rhombohedral K$_2$Ca(TeO$_3$)$_2$ in R$\bar{3}$m by HSE => calculated min. direct gap 4.93 eV